ZnRh3Y4(011) (Pmmm), top layer Y (out of YRh), then YRh and YRh by DFT (r2SCAN) → E_vac − EF 3.0 eV
φ-AgIn2 (I4/mcm), (110) surface, ending in half a plane of In over In by DFT (r2SCAN) → E_vac − EF 4.0 eV
Y2Ni12As7 (P-6), (11-20) surface, ending in Ni (out of Ni2As) over Ni by DFT (r2SCAN) → E_vac − EF 4.6 eV
Ni4VP16(10-1) (C2/c), top layer P, then Ni and 3 P by DFT (r2SCAN) → E_vac − EF 5.1 eV
TmIr3B2 (P6/mmm), (0001) surface, ending in half a plane of Ir over TmB2 by DFT (r2SCAN) → E_vac − EF 4.4 eV
NiYGe3(131) (Cmmm), top layer NiGe3, then 2 Y by DFT (r2SCAN) → E_vac − EF 4.0 eV
GaRhZr(11-21) (P-62m), top layer 2 Rh, then 2 Zr by DFT (r2SCAN) → E_vac − EF 4.1 eV
AlTi6Si(10-11) (P-6m2), top layer 2 Ti, then 2 Ti and TiSi by DFT (r2SCAN) → E_vac − EF 3.8 eV
Bi2Se(01-12) (P-3m1), top layer Bi, then Bi and Bi by r2SCAN+rVV10 → E_vac − EF 4.0 eV
PtRh3Ge4(001) (Pm), top layer Ge, then Pt by DFT (r2SCAN) → E_vac − EF 4.6 eV
TlPd5As(101) (P4/mmm), top layer half a plane of Pd, then Pd and Pd by DFT (r2SCAN) → E_vac − EF 4.4 eV
WTi(010) (P2_1/m), top layer WTi, then WTi by DFT (r2SCAN) → E_vac − EF 4.6 eV